DFT results

- CaRh2Ge2 (space group I4/mmm), (100) surface, 8.2 Å film: r2SCAN-L DOS within ~0.2 eV of EF 0.419 states/eV per atom
- HgZn2SSe2 (space group P1): DD-RSH-CAM calculated electronic band gap 1.77 eV
- NaLi2BiO4 (space group Fmmm): DFT-PBEsol (remark: doubtful: it relaxed to a cell whose proportions differ from the given one's by over 8%) calculated electronic band gap 0.95 eV
- LaPtI, two-dimensional (2D) nanosheet: DFT-PBEsol ionization potential (IP) 5.11 eV
- CaLaSe2 (space group I41/amd): PET-OMAD-S (machine-learned potential) minimum optical phonon frequency ω_min at the Γ point (imaginary modes negative) 57.03 1/cm
- Hf2CrRh (110) surface (space group P4/mmm), thickness t = 4.5 Å: HISS calculated electronic band gap 0.00 eV
- Rh3Pt (100) surface (space group I4/mmm), thickness t = 7.6 Å: DFT (r2SCAN) DOS within ~0.2 eV of EF 1.715 states/eV per atom
- DyAgPb (11-20) surface (space group P63mc), thickness t = 4.8 Å: CHGNet 0.3.0 (machine-learned potential) surface energy γ 0.46 J/m^2